Simulation summary

At the HSE06 level, SrBeCm2O5 (I4/mcm) shows a calculated lowest direct bandgap of 5.04 eV.
According to r2SCAN, the Mn-Ir compound MnIr (No. 62) has a theoretical density of 14.95 g/cm3, an energy relative to competing phases of 125 meV atom⁻¹, a crystal binding energy relative to isolated atoms of 5.52 eV per atom and a N(E<sub>F</sub>) of 0.45 per eV per atom.
At the r2SCAN level, TbScSeS2 (Cmcm) shows a formation energy per atom of -2.2 eV per atom.
Measurements on V3Ga (A15 (Cr3Si type), Pm-3n) find a density of 6.6 g/cm³. At the PBE level, D03 V<sub>3</sub>Ga shows a theoretical density of 6.64 g/cm3, an energy relative to competing phases of 47 meV atom⁻¹, a crystal binding energy relative to isolated atoms of 4.82 eV per atom and a N(E<sub>F</sub>) of 0.09 per eV per atom.
At the r2SCAN+rVV10 level, TaSbIF<sub>7</sub> (No. 4) shows a theoretical density of 4.99 g/cm3, an energy relative to competing phases of 33 meV atom⁻¹ and a crystal binding energy relative to isolated atoms of 4.66 eV per atom.
According to r2SCAN+U, Fe2VO4 (Cmmm) has a theoretical density of 4.72 g/cm3 and an energy relative to competing phases of 119 meV atom⁻¹.
At the r2SCAN+U+rVV10 level, Mn2O3 (C2/c) shows a magnetic moment of 0.0 μB per atom.
At the the learned potential PET-MAD, at its own relaxed structure and not DFT's level, CsLu2F7 (Cmmm) shows a relaxed volume (MLIP only) of 15.66 A^3/atom, a formation energy ΔE<sub>f</sub> predicted by a machine-learned interatomic potential (MLIP) for its own relaxed structure of -4.094 eV per atom and an energy above the hull after geometry optimization with a machine-learning force field alone of 50 meV atom⁻¹.